DFT results

Calculations on MoO2(CH3)Br* → MoO2Br* + CH3* on Mo(110) with optB88-vdW//rev-vdW-DF2 (remark: the same calculation in rev-vdW-DF2 missed its lab check) yield an energy barrier for the surface reaction from the adsorbed initial state of 0.34 eV. Calculations on SiH3CH3* → CH3* + SiH3* on the Si-terminated ZrSi2(021) surface (c < a < b) with RPBE//rev-vdW-DF2 (remark: the reactant is unbound in this method, so this means little) yield an energy barrier for the surface reaction from the adsorbed initial state of 1.09 eV. With r2SCAN + T-matrix and Boltzmann transport, we obtain for Li on In's site in ZnInGaO4 (R3m) (ordered model, charge -2, no free-carrier scattering, 1e20 defects/cm³, averaged over directions) (remark: this method missed its lab check on dopants that give free carriers; the defect's scattering is probably a little low; the real, disordered material conducts heat much less well; rough, as an atom is too loosely held to be harmonic) a LTC at 300 K with the defect modelled solely by changes in interatomic force constants of 17.7 W/m-K. Calculations on the aqueous equilibrium C2H4N3⁺ ⇌ C2H3N3 + H⁺ (ligand, in any protonation state: 1,2,4-triazole) with PBE0-D3(BJ)/SMD//B3LYP-D4 with 12 explicit outer waters (remark: the method's mean absolute error on like measurements is 1.6 log units) yield a pK_a at 25 °C of 2.2.